First-principles data

Crystal & Symmetry & Case & Theory & Result \\
\hline
lithium barium carbide (LiBaC$_{12}$) & No. 191 & - & DFT-r2SCAN & V/N 10.4 Å3/atom \\
Sc$_2$MoC$_2$N & No. 194 & (10-12)-oriented surface & DFT-r2SCAN & workfunction 3.65 eV \\
Hg2In2Se5 & C2 & bands: hse06, direction: fastest, kelvin: 300, field: 20, length: 50 & ensemble Monte Carlo (on r2SCAN's valleys corrected by HSE06) & electron v$_d$,max 1.59 10⁷ cm/s; field strength at which the electron drift velocity rises to 90% of its maximum 13 kV/cm; threshold field E$_{th}$ for peak electron velocity 17 kV/cm; relative decrease in electron velocity between the peak-velocity field and twice that field 31 %; v$_{drift}$ (electrons, F = 20 kV/cm) 1.55 10⁷ cm/s; mean electron energy ⟨E⟩ (F = 20 kV/cm) 0.443 eV \\
CsGa2SbTe2 & P-4m2 & - & r2SCAN+rVV10 with independent particles and HSE06's gap, at long wavelengths & Δn(ω→0) in the IPA 0.081; zero-frequency IPA refractive index n(0) 2.89 \\
ruthenium boride (RuB) & No. 194 & (11-22)-oriented surface & DFT-r2SCAN & E$_{surf}$ 2.45 J m-2 \\
iron nickel silicide (FeNiSi$_4$) & No. 141 & - & DFT-r2SCAN & V/N 12.8 Å3/atom \\
zinc-blende RuC & - & - & r2SCAN+rVV10 & bulk modulus B$_0$ 281 GPa \\
W$_2$CuGaAl$_4$ intermetallic & No. 17 & - & DFT-r2SCAN & E$_{form}$ -0.16 eV/atom \\
BaMoO4 & P21/c & - & r2SCAN+U & BTE-calculated LTC along the a axis at 300 K using r2SCAN+U 0.79 W/(m·K); κ$_{lat}$,b (300 K, BTE, r²SCAN+U) 1.32 W/(m·K); r²SCAN+U Boltzmann transport lattice thermal conductivity κ$_{lat}$ along [001] at 300 K 0.91 W/(m·K); lattice thermal conductivity along the most conductive direction at 300 K (BTE, r2SCAN+U) 1.32 W/(m·K); MFP above which phonons contribute half of κ$_L$ at 300 K from the Boltzmann transport equation with r²SCAN+U 9.2 nm; r2SCAN+U BTE mean phonon thermal conductivity at 300 K neglecting phonon-isotope scattering 1.01 W/(m·K) \\
BaPt5 & P6/mmm & (10-10) surface & DFT-r2SCAN & workfunction 3.00 eV \\
CaSnBi$_2$ intermetallic & No. 122 & temperature: 300, bands: hse06 & Boltzmann transport at a constant relaxation time (r2SCAN's bands fitted to HSE06's, with spin-orbit coupling) & Seebeck coefficient S at 300 K and zero doping 49 μV K⁻¹ \\
Lu4N3 & I-43m & - & DFT-PBEsol & theoretical density 11.65 g/cm³; signed distance to the hull of all other phases (positive above) 2 meV per atom; density of states at the Fermi energy 0.26 per eV per atom \\